Simulation summary

[GGA-PBEsol] YRhPtSi2 [P4/nmm], neutral V_Y, 40-site supercell, all Δμ = 0 relative to the elemental phases: formation energy = 4.42 eV
[OFR2] NiAgAl2 [P4/mmm], Pt_Ni, substitution level 1/8: density of states within about 0.4 eV of the Fermi level = 0.276 states/eV per atom
[GGA-PBEsol] VCr8(110) slab [I4/mmm], film 12.0 angstroms in thickness: surface energy = 3.59 J/m²
[HSE06 hybrid DFT] SrCaRhAgN [Pmmm]: bulk modulus = 71 GPa
[DFT-LDA] TiCuNiAl [F-43m]: density of states within about 0.4 eV of the Fermi level = 0.525 states/eV per atom
[PET-OMat-S (machine-learned potential)] In2Ga2Al3N7 [R3m], neutral N vacancy (site 4 of 7), 42-atom cell, from the pure elements: formation energy = 0.93 eV
[GGA-PBEsol] Ti4Rh4AsP3 [P-43m]: birefringence (extraordinary less ordinary index) = 0.000
[PET-OMat-S (machine-learned potential)] Ag3Zn3Al(0001) slab [P63/m], film 8.9 angstroms in thickness: surface energy = 0.65 J/m²
[PET-MAD-S 1.6 (machine-learned potential)] Al2Ga3N3As2 [C2]: longitudinal speed of sound in a polycrystal = 6.554 km/s, transverse speed of sound in a polycrystal = 3.773 km/s, elastic Debye temperature = 507.2 K
[BEEF-vdW] BaAu2VSe4(001) slab [I222], film 8.3 angstroms in thickness: work function = 5.14 eV
[r2SCAN meta-GGA] Sc3SiC [Pm-3m], Ge_Si, substitution level 1/8: substitution energy = -0.36 eV
[WC] In5GaP5As [Pmm2], neutral P vacancy (site 3 of 5), 24-atom cell, from the pure elements (remark: doubtful: it includes the strain energy of another functional's geometry): formation energy = 2.21 eV